Calculated properties

Formula & Symmetry & Case & Method & Remark & Result \\
\hline
gas-phase reaction GaCl2(NEtMe) → GaHCl2 + MeN=CHMe & - & - & CCSD(T)//PBE0-D3(BJ) & not checked against measurements & reaction enthalpy at 298 K 116.0 kJ/mol \\
Al(CH3)3 adsorbed on Al-terminated θ-CuAl2(001) precovered with 5.5 Cl per nm² & - & 1.46 nm² cell & rev-vdW-DF2 & the surface itself rearranges; the layer rearranges into a higher form than its reference, and a lower one may exist & net Bader charge on the adsorbate 0.06 e; work function change on adsorption -0.46 eV; highest harmonic wavenumber of the adsorbate 3071 cm-1 \\
α-quartz SiO$_{2}$ & P3$_{2}$21 & O–O defect pair (O$_{\mathrm{i}}$–O$_{\mathrm{i}}$), charge -1, spin 1/2, about C1 symmetry, nucleus: Si with 4 O at 1.61 to 1.62 Å, 2.92 Å from the atom with the most spin & DD-PBE0 on HSE06 geometries & the isotropic part lacks core polarization & isotropic ²⁹Si hyperfine coupling a 0.99 MHz; axial ²⁹Si hyperfine coupling b (A∥ = a + 2b) -0.60 MHz \\
Al(CH$_{3}$CH(CH$_{2}$)CH$_{3}$)Cl* → Al(CH$_{3}$CH(CH$_{2}$)CH$_{3}$)* + Cl* on Al-terminated Al$_{3}$Ta(110) & - & - & r2SCAN+rVV10//rev-vdW-DF2 & this method puts whole depositions too far uphill & reaction energy (each species adsorbed separately) 0.50 eV \\
amorphous HfO2 with 6.7 OH per nm² & - & reaction O-[C3H9Si]* + Hf(NMe2)4 → O-Hf(NMe2)3* + [C3H9Si]NMe2 (Hf(NMe2)4 = tetrakis(dimethylamido)hafnium) at a full inhibitor layer of (diethylamino)trimethylsilane (bound by SiMe3(NEt2) + H* → SiC3H9* + C4H11N; 2.5 per nm²), less one molecule per cell,, 1.19 nm² cell, gas at 10 Pa & transition-state theory on r2SCAN+rVV10 & not checked against measurements; an unconfirmed saddle; one patch of a glass that a learned potential made; other bonds change too; with estimated vibrations & log10 of the net rate per site in s⁻¹, ignoring competing reactions (150 °C) -13.7; log10 of the net rate per site in s⁻¹, ignoring competing reactions (250 °C) -12.6; log10 of the net rate per site in s⁻¹, ignoring competing reactions (350 °C) -11.8 \\
gas-phase dissociative electron attachment e⁻ + ScCl3(OMe2) → ScCl3⁻ + Me2O & - & - & ωB97M-V//ωB97X-D3(BJ) & not checked against measurements & thermochemical threshold energy at 0 K -0.43 eV \\
4H-SiC & - & Pb replacing C (PbC), 4H polytype, hexagonal (h) C site, neutral & PBEsol (partly with r2SCAN force constants) + T-matrix & not checked against measurements; from a small supercell, whose images affect the defect strongly & resonant phonon-scattering frequency 2.8 THz \\
amorphous In-Ga oxide (In:Ga = 1:1) & - & O atom (neighbours Ga at 1.84 Å (which has 4 O), In at 2.02 Å (4 O), In at 2.25 Å (5 O)), defect-free, quenched sample 4, 1 eV broadening, energy scale calibrated to ZnO's measured peak & LAK with a full core hole on r2SCAN geometries & not checked against measurements; a learned potential made the glass & peak cross-section of the O K-edge absorption (1st of 4 peaks) 0.97 Mb; peak cross-section of the O K-edge absorption (2nd of 4 peaks) 0.76 Mb; peak cross-section of the O K-edge absorption (3rd of 4 peaks) 0.51 Mb; peak cross-section of the O K-edge absorption (4th of 4 peaks) 0.47 Mb \\
Cu$_{2}$O(100) with bridging OH at an areal density of 5.6/nm², standing in for copper's native oxide & - & reaction [C2H5O]* + Hf(NMe2)4 → NMe2* + [C2H5O]Hf(NMe2)3 (Hf(NMe2)4 = tetrakis(dimethylamido)hafnium) at a full inhibitor layer of ethanol (bound by EtOH + OH* → C2H5O* + H2O; 5.6 per nm²), 1.43 nm² cell, gas at 10 Pa & transition-state theory on HSE06-D3(BJ)//r2SCAN+rVV10 & not checked against measurements; a higher saddle may lie on the way; from a constrained structure, not a true saddle; with estimated vibrations & Arrhenius activation energy of the reaction from the adsorbed state (250 °C) 2.45 eV; log10 of the rate constant of the reaction from the adsorbed state in s⁻¹ (250 °C) -13.7; log10 of the reaction probability per collision (250 °C) -27.6 \\
the reaction CH3C(CH2)CH3* + O* → CH3C(CH2)CH2* + OH* on Mo(110) & - & - & harmonic transition-state theory on optB88-vdW//rev-vdW-DF2 & the same calculation in rev-vdW-DF2 missed its lab check on barriers & log10 of the forward rate constant in s⁻¹ (200 °C, per site at unit coverages) -0.1; log10 of the forward rate constant in s⁻¹ (300 °C, per site at unit coverages) 2.2; log10 of the forward rate constant in s⁻¹ (400 °C, per site at unit coverages) 3.8; log10 of the backward rate constant in s⁻¹ (300 °C, per site at unit coverages) 5.1 \\
gas-phase reaction CoI2 + SiH4 → CoHI + SiH3I & - & - & ωB97M-V//PBE0-D3(BJ) & not checked against measurements; spin-orbit coupling is treated only roughly & reaction enthalpy at 298 K 101.5 kJ/mol; Gibbs energy of reaction at 298 K and 1 bar 92 kJ/mol; Gibbs energy of reaction at 500 K and 1 bar 83 kJ/mol; Gibbs energy of reaction at 700 K and 1 bar 74 kJ/mol \\
RuAl & Pm$\bar{3}$m & vacancy-mediated migration of Sn, on Al's site, paired with a vacancy of Al & optB86b-vdW on r2SCAN geometries & not checked against measurements; a structure wasn't relaxed in its final electronic state; the vacancy wasn't relaxed in its final electronic state & solute-vacancy binding energy (positive if they attract) 0.33 eV \\
aq. reaction producing BH$_{2}$(NH$_{2}$) + B(OH)$_{3}$ from B(OH)$_{2}$(NHBH$_{2}$) + H$_{2}$O & - & undissociated molecules at 1 mol/L in pure water, no explicit solvent & DLPNO-CCSD(T)/CBS//B3LYP-D4 plus ωB97M-V/SMD solvation & checked against only a few measurements & Gibbs energy of reaction at 25 °C -44.0 kJ/mol \\
borophosphosilicate glass with three B and two P to 14 Si (modelled as Si28B6P4O75) & - & reaction P-O + H2O → P-OH + H-O of one molecule with one P-O bond, at one 1.57 Å bond picked as typical, with the attacked P bonded to 4 O, and the leaving O to 1 P and 1 Si at an angle of 127° to the bond & PBE0-D3(BJ) on r2SCAN+rVV10 geometries & the glass is a bond-switching model & calculated gap of the cell at Γ (before the molecule comes) 7.63 eV; calculated gap of the cell at Γ (with the molecule beside it, before it reacts) 7.56 eV; calculated gap of the cell at Γ (in the product) 7.75 eV \\
gas-phase reaction AlH2(EtCp) → AlH2 + EtCp & - & - & RPBE//PBE0-D3(BJ) & not checked against measurements & reaction enthalpy at 298 K 276.7 kJ/mol \\
Hf$_{2}$Si & I4/mcm & - & PBEsol & not checked against measurements & squared Drude plasma energy (along a) 7.90 eV²; squared Drude plasma energy (along c) 23.5 eV² \\
isolated Cl⁰–Ca⁰ atom pair & - & lowest electronic state found, classical scattering by the repulsive part of the potential, by centre-of-mass energy & scalar-relativistic Hartree-Fock & not checked against measurements & momentum-transfer cross section (at 100 eV) 3.65 Å²; momentum-transfer cross section (at 300 eV) 2.04 Å²; momentum-transfer cross section (at 1000 eV) 0.907 Å²; momentum-transfer cross section (at 3000 eV) 0.392 Å² \\
isolated Ne⁰–Sc⁰ atom pair & - & lowest electronic state found, head-on collision, by centre-of-mass energy & scalar-relativistic Hartree-Fock & not checked against measurements & distance of closest approach (at 1 eV) 2.038 Å; distance of closest approach (at 3 eV) 1.691 Å; distance of closest approach (at 10 eV) 1.400 Å; distance of closest approach (at 30 eV) 1.134 Å; distance of closest approach (at 100 eV) 0.816 Å; distance of closest approach (at 300 eV) 0.592 Å \\
ZnO & - & Ag replacing Zn (AgZn), charge 0, spin 1/2, about C3v symmetry, nucleus: Ag with 4 O at 2.08 to 2.21 Å, part of the defect and with the most spin & HSE06 & transition-metal guests' couplings missed their lab check; the orbital term is left out, and may be large & principal ¹⁰⁷Ag hyperfine value (smallest in size) 35.6 MHz; principal ¹⁰⁷Ag hyperfine value (middle in size) 137 MHz; principal ¹⁰⁷Ag hyperfine value (largest in size) 137 MHz; core-polarization part of the isotropic ¹⁰⁷Ag hyperfine coupling 16.7 MHz \\
unsupported 7-cation-layer ZrO$_{2}$ (100) slab cleaved from the monoclinic P21/c phase & - & bare & r2SCAN+rVV10 & not checked against measurements & effective coordination number in cation layer 1 (counted from the face with the higher vacuum level) 5.2; effective coordination number in cation layer 2 (counted from the face with the higher vacuum level) 6.7; effective coordination number in cation layer 3 (counted from the face with the higher vacuum level) 6.7; effective coordination number in cation layer 4 (counted from the face with the higher vacuum level) 6.7; effective coordination number in cation layer 5 (counted from the face with the higher vacuum level) 6.8; effective coordination number in cation layer 6 (counted from the face with the higher vacuum level) 6.8 \\
Al$_{2}$O$_{3}$ (amorphous, 7.2 surface F per nm²) & - & O atom (bonded to H and C; donating an H bond to F) of intact adsorbed acetic acid, coverage 0.90 per nm² & PBEsol ΔSCF on r2SCAN+rVV10 geometries & not checked against measurements; one small patch, and a learned potential made the glass; the surface is metastable, as it has a lower form & core-level O 1s binding-energy shift (relative to O bonded to H and C in gaseous AcOH) 0.92 eV \\
the reaction CH3N(CH)CHCHN(CH2)CH2* → CH3N(C)CHCHN(CH2)CH2* + H* on Ni-terminated δ-Ni2Si(100) (axes b < a < c) & - & - & harmonic transition-state theory on optB88-vdW//rev-vdW-DF2 & the same calculation in rev-vdW-DF2 missed its lab check on barriers & log10 of the forward rate constant in s⁻¹ (200 °C) 4.3; log10 of the forward rate constant in s⁻¹ (300 °C) 5.8; log10 of the forward rate constant in s⁻¹ (400 °C) 7.0; log10 of the backward rate constant in s⁻¹ (300 °C, per site at unit coverages) 8.6 \\
InGaZnO4 & P2/m & interstitial H, Ga and Zn ordered in rows, charge +1, C1 but nearly Cs symmetry, local vibrational mode: the 3rd highest of 3, a bend or wag of H across its bond to O & RPBE at r2SCAN's lattice & may lie within the host's longitudinal optical band & harmonic wavenumber 702 cm-1 \\
reaction SiHI(a) → SiI(a) + H(a) on IrSi(011), Si termination, b < a < c axis convention & - & - & r2SCAN+rVV10//rev-vdW-DF2 & the same calculation in rev-vdW-DF2 missed its lab check; the saddle has no imaginary mode on a rigid slab & activation barrier from the adsorbed reactant 0.50 eV \\